monoclinic ZrO2, V_Zr, charge state -4, free-carrier scattering neglected, directionally averaged by HSE06 (partly with r2SCAN force constants) + T-matrix and Boltzmann transport (remark: the same calculation in r2SCAN missed its lab check on dopants that give free carriers; the defect's scattering is probably a little low; the change in the bonds probably reaches beyond the atoms calculated; the host's anharmonic force constants fit less well than usual; a lower structure may have been missed; this charge state may not be the stable one) => defect concentration for a 10% reduction in lattice thermal conductivity at 300 K 1.9e+19 cm^-3, defect concentration for a 50% reduction in lattice thermal conductivity at 300 K 2.9e+20 cm^-3
GaInZnO4 (R3m, #160), point defect Br_O, ordered cell, site: O (nearest neighbors 1 Ga, 3 Zn), charge state: +1, carrier scattering excluded, directional avg. by HSE06 (partly with r2SCAN force constants) + T-matrix and Boltzmann transport (remark: the same calculation in r2SCAN missed its lab check on dopants that give free carriers; the defect's scattering is probably a little low; the real, disordered material conducts heat much less well) => defect concentration for a 10% reduction in lattice thermal conductivity at 300 K 2.3e+19 cm^-3, defect concentration for a 50% reduction in lattice thermal conductivity at 300 K 7.8e+20 cm^-3
zinc-blende AlSb, point defect Mo_Al, charge state +1, 2 unpaired electrons, free-carrier scattering neglected by r2SCAN + T-matrix and Boltzmann transport (remark: this method missed its lab check on dopants that give free carriers; the defect's scattering is probably a little low; leaves out scattering by the defect's spin or reorientation) => defect concentration for a 10% reduction in lattice thermal conductivity at 300 K 5.5e+18 cm^-3, defect concentration for a 50% reduction in lattice thermal conductivity at 300 K 7.7e+19 cm^-3
wurtzite ZnO (P63mc), Mo on Zn's site, charge +2, 2 unpaired electrons, no free-carrier scattering, averaged over directions by r2SCAN + T-matrix and Boltzmann transport (remark: this method missed its lab check on dopants that give free carriers; the defect's scattering is probably a little low; leaves out scattering by the defect's spin or reorientation; rough, as an atom is too loosely held to be harmonic; its structure depends on the supercell's size) => defect concentration for a 10% reduction in lattice thermal conductivity at 300 K 7.2e+18 cm^-3, defect concentration for a 50% reduction in lattice thermal conductivity at 300 K 1.3e+20 cm^-3
3C-SiC, point defect Na_C, q = +2, spin 1/2, with off-center relaxation of Na, phonon-electron scattering omitted by r2SCAN + T-matrix and Boltzmann transport (remark: this method missed its lab check on dopants that give free carriers; the defect's scattering is probably a little low; leaves out scattering by the defect's spin or reorientation; rough, as an atom is too loosely held to be harmonic) => defect concentration for a 10% reduction in lattice thermal conductivity at 300 K 2.1e+18 cm^-3, defect concentration for a 50% reduction in lattice thermal conductivity at 300 K 3.2e+19 cm^-3
alpha-Ga2O3 (R-3c), As on O's site, charge +5, As relaxed off the site, like an interstitial beside a vacancy, no free-carrier scattering, averaged over directions by HSE06 (partly with r2SCAN force constants) + T-matrix and Boltzmann transport (remark: the same calculation in r2SCAN missed its lab check on dopants that give free carriers; the defect's scattering is probably a little low; rough, as a distortion around the defect is nearly unstable) => defect concentration for a 10% reduction in lattice thermal conductivity at 300 K 8.3e+18 cm^-3, defect concentration for a 50% reduction in lattice thermal conductivity at 300 K 1.2e+20 cm^-3
rutile SnO2, point defect S_O, neutral charge state, isotropic average by PBEsol (partly with r2SCAN force constants) + T-matrix and Boltzmann transport (remark: the same calculation in r2SCAN missed its lab check) => defect concentration for a 10% reduction in lattice thermal conductivity at 300 K 3.3e+19 cm^-3, defect concentration for a 50% reduction in lattice thermal conductivity at 300 K 5.2e+20 cm^-3
zinc-blende InP (F-43m, #216), point defect C_In, defect charge -1, C in a relaxed off-site position, scattering by free carriers excluded by r2SCAN + T-matrix and Boltzmann transport (remark: this method missed its lab check on dopants that give free carriers; the defect's scattering is probably a little low; rough, as its electronic state depends on the k-points) => defect concentration for a 10% reduction in lattice thermal conductivity at 300 K 1.8e+18 cm^-3, defect concentration for a 50% reduction in lattice thermal conductivity at 300 K 2.6e+19 cm^-3